Computed values

In3PBi2 (P4/mmm); OFR2; density of electronic states g(E) within roughly 0.2 eV on either side of the Fermi level: 0.530 states/eV per atom